orthorhombic MnF₂·H₂O in Amm2, #38 was studied in r²SCAN+U, where its ΔHf equals -2.02 eV atom⁻¹.